MgCu2ZrC2 (space group #123)
functional: PBE
a-axis lattice constant: 4.634 Å
c lattice constant: 3.764 Å